When MoTe4I in #2 is calculated with rev-vdW-DF2, the density is 6.28 g/cm³ and the energy above competing phases is -22 meV/atom.

When Nb2TcH in I4/mcm is calculated with r2SCAN meta-GGA, the density is 8.64 g/cm³, the cohesive energy is 5.44 eV/atom and the states at Fermi level is 0.657 per eV per atom.